Computed values

| Compound | Symmetry | System | Method | Remark | Result |
|---|---|---|---|---|---|
| bare Rh(111) surface | - | C atom (bonded to 3 H and Al, and to Rh of the surface; one of 2 alike) of intact adsorbed AlHMe2, coverage 1.01 per nm² | PBEsol ΔSCF on r2SCAN+rVV10 geometries | its lab check passed, but had no case like this; at best metastable, as a reacted form is lower | C 1s binding energy (referenced to the Fermi level, calibrated to one measured line) 283.69 eV |
| bare W(110) | - | tetrakis(dimethylamido)hafnium adsorbed on a full inhibitor layer of diethyl sulfide (bound by Et2S → C2H5S* + C2H5*; 2.7 per nm²), 1.48 nm² cell | transition-state theory on r2SCAN+rVV10 | not checked against measurements; with estimated vibrations | activation energy for molecular desorption from the Arrhenius equation at 250 °C 0.65 eV; log10 of the attempt frequency for molecular desorption in s⁻¹ at 250 °C 19.1; lg(k_des/s⁻¹), molecular desorption, T = 150 °C 11.3; lg(k_des/s⁻¹), molecular desorption, T = 250 °C 12.8 |
| the reaction SiHCl2* → SiHCl* + Cl* on Cu(111) | - | - | rev-vdW-DF2 | this method missed its lab check | activation barrier relative to the adsorbed reactant 0.26 eV |
| lone Ag adatom on H/Si(111) with every first-layer Si atom bearing one H | - | - | transition-state theory on r2SCAN+rVV10 | this method missed its lab check on barriers; may depend on the cell and k-mesh | single-path hopping rate in the most favourable direction at 25 °C 7.1e+10 s⁻¹ |
| perovskite SrTiO3 with 6 Sn for Ti in 8 formula units | - | one quasi-random cell, stress-free, space group P21 | r2SCAN+rVV10 | not checked against measurements | mean distance between strontium and its coordinating neighbours 2.703 Å; shortest Sr bond length 2.485 Å; effective number of nearest neighbors around Sr 9.3; maximum atomic displacement of Sr relative to its ideal position 0.15 Å; mean distance between tin and its coordinating neighbours 2.048 Å; shortest Sn bond length 2.033 Å |
| single Ir adatom on bare hexagonal La2O3(0001) | - | including any reaction with the surface | rev-vdW-DF2 | the same calculation in r2SCAN+rVV10 missed its lab check; it reacts with the surface, and a lower structure may well be missing | −E_ads, relative to the free atom (positive for stable adsorption) 3.28 eV |
| monoclinic (P21/c) Hf0.5Zr0.5O2 where Ga and Sc occupy 6.25% and 6.25% of the cation sites and compensating vacancies occupy 3.12% of the O sites | - | stress-free, one quasi-random Hf14Zr14Ga2Sc2O62 cell | HSE06 hybrid DFT | not checked against measurements | orientationally averaged ε∞ 4.30 |
| coherent, periodic (111) multilayer of perovskite-phase SrTiO3 and CaZrO3 | - | 1 and 1 cation planes in turn, stress-free, space group Pc, pseudocubic axes a ≤ b ≤ c | r2SCAN+rVV10 | this method missed its lab check; the cell is polar, so this may be a frozen ferroelectric's response; omits the quantum motion that keeps real SrTiO3 non-polar | frequency of the a-polarised soft phonon 131 cm^-1; ω_soft (E ∥ b) 188 cm^-1; soft-mode frequency ωs in the c direction 188 cm^-1; soft-mode fraction of the ionic dielectric constant along a 0.19; soft-mode fraction of the ionic dielectric tensor component ε_ion,bb 0.26; soft-mode fraction of the ionic dielectric tensor component ε_ion,cc 0.26 |
| amorphous In-Ga-Zn oxide (In:Ga:Zn = 1:1:4) | - | O atom (bonded to 3 Zn; 1.90 Å from the defect) at interstitial H (charge +1; as a hydroxyl; nearest metals Zn at 2.3 Å, Zn at 2.4 Å, Zn at 2.4 Å, Zn at 2.6 Å and Zn at 2.7 Å) | r2SCAN meta-GGA | such values missed their lab check; a learned potential made the glass; includes a lasting rearrangement of the glass | ¹⁷O NMR quadrupolar coupling parameter C_Q 3.11 MHz; asymmetry ηQ of the quadrupole coupling tensor 0.44 |
| an isolated pair of neutral O and Pt atoms | - | lowest electronic state found, head-on collision, by centre-of-mass energy | scalar-relativistic PBE0 | not checked against measurements | minimum interatomic separation R_min in a collision at 300 eV 0.688 Å; minimum interatomic separation R_min in a collision at 1000 eV 0.4896 Å; minimum interatomic separation R_min in a collision at 3000 eV 0.3316 Å |
| rhombohedral Bi3Se4 | R-3m, no. 166 | r2SCAN structure | r2SCAN+SOC + Boltzmann transport with a constant mean free path | the same calculation in r2SCAN missed its lab check; without dispersion, so weakly bound layers or chains may lie too far apart; so anisotropic that a polycrystal's value can lie far from the mean | low-field Hall coefficient R0 for H ∥ a at T = 295 K -11.4 ×10⁻¹⁰ m³/C; initial slope dρ_H/dB of the ordinary Hall resistivity at 295 K for B ∥ c (negative if electron-like) 0.198 ×10⁻¹⁰ m³/C; ordinary ⟨RH⟩ (295 K, B → 0, orientation average) -7.53 ×10⁻¹⁰ m³/C |
| loss of H⁻ from C2H5F on gas-phase electron attachment to leave neutral CH3CHF | - | parent molecule: fluoroethane | CCSD(T)//ωB97X-D3(BJ) | not checked against measurements | thermochemical threshold at 0 K 3.49 eV |